Formula & Symmetry & Functional & Remark & ρ$_0$ per at.% excess Ti (dilute limit, Ti_Si antisites) [uOhm cm] & ρ$_0$ per at.% of excess Si, dilute limit, excess accommodated by Si interstitials [uOhm cm] \\
\hline
pentatitanium trisilicide & No. 193 & RPBE + defect scattering theory & not checked against measurements; only the initial slope, as a whole at.% may add far less & 91.1 & 74.6 \\